DFT results

Ge2As2Te5 (P-3m1); rev-vdW-DF2 (remark: doubtful: the gap is so narrow that the bands may be inverted); hole mass (harmonic mean over directions) 0.061 m_e
TaZrSi2 (Pmc2_1); MACE-MPA-0 (machine-learned potential); shear modulus (Hill average) 101.2 GPa; Young's modulus (Hill average) 254.1 GPa
Ba3N (P6_3/mcm), ε_[0001] = -1%, uniaxial; PBE; mean transverse strain 0.013 %
Mn3SeO6 (R3), using the Mn3WO6 cell parameters; PBE; largest spin moment on one atom 4.436 μB
TiInN2 (P4/mmm), using the HfTiN2 cell parameters; r²SCAN; bulk modulus 280 GPa
Li2FeP2S6 (P312), biaxially strained by +1.5% in the (0001) plane; PBEsol; strain normal to the (0001) plane -0.822 %
Sn5MgO6 (P4mm), at 4 GPa; r2SCAN+D3(BJ); lattice constant a 3.781 Å; lattice constant c 13.12 Å; density 6.319 g/cm³; mean distance to the nearest neighbour 2.136 Å
MgCdZn2O4 (P3m1); PBE; mean electron effective mass 0.15 electron masses
BaC2 (R-3m); r²SCAN; formation energy -0.07 eV per atom [observed: BaC2 (I4/mmm): formation enthalpy -18 kcal/mol, or -0.26 eV/atom (298 K)]
Mo2Se3Te (P3m1), +1% biaxial strain in (0001), no Poisson relaxation; PBE+D3(BJ); mean electron effective mass 0.56 electron masses
ReMo3O12 (Pm); PBE (remark: doubtful: it includes the strain energy of another functional's geometry); formation energy -1.79 eV per atom
BaSnZr2O6 (Amm2); PBEsol; density 6.101 g/cm³; mean distance to the nearest neighbour 2.129 Å; lattice constant a 8.283 Å; lattice constant b 5.878 Å; lattice constant c 5.976 Å; mean distance from the Sn site to its first shell of neighbours 2.146 Å
MoNi3Ge2Si2 (Pm); PBEsol; mean distance from the Mo site to its 10 nearest neighbours 2.634 Å
PbFe2SnO6 (R3), sheared by +4.5% between the [1-100] and [11-20] axes; PBE; mean distance to the nearest neighbour 2.017 Å; shortest distance from Pb to its first shell of neighbours 2.441 Å; longest distance from Pb to its first shell of neighbours 2.644 Å
Mg16La6CrCd6 (Fm-3m); PBE; volume 25.4 Å³ per atom
SnBi (I-4m2), biaxially strained by +2.4% in the (100) plane; PBE (remark: doubtful); energy relative to the unstrained cell 4.783 meV/atom
CuInS2 (C2/m); PBE; density of states within about 0.2 eV of the Fermi level 0.291 states/eV per atom; mean Fermi velocity 3.870 10⁵ m/s
MgHgSe2 (R3m), +0.8% biaxial strain in the (0001) plane; PBE; energy relative to the unstrained cell 0.930 meV/atom; mean in-plane stress, positive in tension 0.652 GPa
Mg7MnAs4 (P-42m), at 1 GPa; RPBE; net magnetic moment 0.26 μB per atom
TaTi2C2Si (P-6m2); AM05; volume 12.0 Å³ per atom
NbTa3O8 (C2/m); MACE-MPA-0 (machine-learned potential); bulk modulus 233 GPa
InAlSb2 (P-4m2), +1% biaxial strain in the (001) plane; PBEsol; strain normal to the (001) plane -1.071 %
Sc4MnGa3 (I4/mcm); PBE; formation energy -0.48 eV per atom
CaCuSe2 (P4/mmm); SevenNet-0 (machine-learned potential); lowest optical phonon at the zone centre (negative if imaginary) 29.14 cm⁻¹